Calculated properties

Q: What does DFT-LDA give for V2CoOs (P4/mmm)?
A: The calculated band gap is 0.00 eV.

Q: What does DFT (r2SCAN) give for a neutral Mg-site vacancy (V_Mg) (20-fold site) in rhombohedral Mg3Ag2Al7 (R-3m, #166) (48 atoms/cell)?
A: The average outward breathing displacement of the defect's nearest neighbours is 0.003 Å and the largest host-atom relaxation distance is 0.027 Å.

Q: What does MS-PBEl give for orthorhombic MgCdHgS3 (Imm2, #44) (remark: doubtful: it includes the strain energy of another functional's geometry)?
A: The heat of formation is -0.71 eV per atom.

Task: estimate the DFT (r2SCAN) result for CdHg2Te3 (P3m1).
Answer: lattice parameter a 4.647 Å and length of lattice vector c 22.75 Å